Simulation summary

bare W(110) versus amorphous Si3N4 with 4.3 NH2 and 4.3 NH per nm², initial uptake of HfCl4 after the inhibitor trimethoxy(propyl)silane (100 Pa; a layer with a one-molecule gap in each cell wherever it stays), precursor pressure at the surface 10 Pa by transition-state theory on rev-vdW-DF2//r2SCAN+rVV10 (no better than guessing on published processes) (remark: this method missed its lab check on sticking probabilities; first steps on ideal surfaces, not a film's selectivity; one patch of a glass that a learned potential made; the slab has a lower form; this approach missed its lab check on selectivity) => log10 of the ratio of the uptake rate on W(110) to that on Si3N4 at 150 °C 0.0